SevenNet-l3i5 (machine-learned potential) run on tetragonal V₄Rh in I4/m, No. 87 finished: ΔE_f = -0.17 eV/atom